DFT results

Calculations on tetragonal KRu2P2 (space group I4/mmm) with DFT-r2SCAN yield a magnetic moment of 0.0 μB per atom. With DFT-r2SCAN, we obtain for hexagonal Ba3Au (space group P6_3/mcm) an average volume per atom of 55 Å^3/atom. Calculations on Ni3SnN (space group Pm-3m) with r²SCAN+rVV10 yield an E_form of -0.1 eV atom⁻¹. Calculations on NbSeSCl2 (space group Cm) with r²SCAN+rVV10 yield a magnetic moment of 0.0 μB per atom. With DFT-r2SCAN, we obtain for tetragonal CaFe4B4 (space group P4_2/n) a maximum magnetic moment on an individual atom of 1.82 Bohr magnetons, a magnetization of 0.00 T, a Fermi-level spin polarization magnitude of 0.0 % and an energy gain of the FM state over the most stable alternative spin configuration of -99 meV per magnetic atom. With DFT-r2SCAN, we obtain for trigonal SrRhIrO6 (space group P-31c) a crystal density of 6.35 g cm⁻³, an energy relative to the most stable decomposition products of 25 meV atom⁻¹, an E_coh of 4.88 eV atom⁻¹ and a N(EF) of 0.14 per eV per atom. With DFT-PBE, we obtain for cubic Cs2KLuCl6 (space group Fm-3m) an E_form of -2.2 eV atom⁻¹. With DFT-r2SCAN, we obtain for monoclinic GdTa4Os5 (space group P2/m) an E_form of -0.3 eV atom⁻¹.